Task: estimate the PET-OMat, by classical dynamics result for tetragonal K2CuF5 (space group P4/mmm) (element: F, temperature: 600, vacancies: 2).
Answer: activation energy of F's diffusion with 2% of its sites empty, in dynamics under a universal potential 0.47 eV